When Li3MoO3F3 in R3, no. 146 is calculated with DFT (PBEsol), the atomic volume is 10.2 Å3/atom.
We ran DFT-LDA on In3AlP3As in Cm and found that its calculated energy gap is 0.63 eV.
When Cu3Au-type Pt3Pb is calculated with DFT-LDA, the lowest Γ-point phonon frequency excluding acoustic modes (imaginary reported as negative) is 85.34 cm-1.
When Ta2ZrSi2C5 in P3m1, no. 156 (cell parameters taken from Ta2TiSi2C5) is calculated with DFT (PBEsol), the calculated energy gap is 0.00 eV.
When Y4CNS2 in P2/m, no. 10 is calculated with DFT-LDA, the atomic volume is 17.3 Å3/atom.
When MgTiRhTl in F-43m, no. 216 is calculated with LAK, the calculated energy gap is 0.54 eV.
We ran HSEsol on vanadium phosphide in I41md, no. 109 (remark: without LO-TO splitting) and found that its ω_max(Γ) is 435 cm-1.
When Pt2AgS3 in P-3m1, no. 164 is calculated with r2SCAN+SOC (remark: doubtful), the CBM effective mass is 0.16 m_e.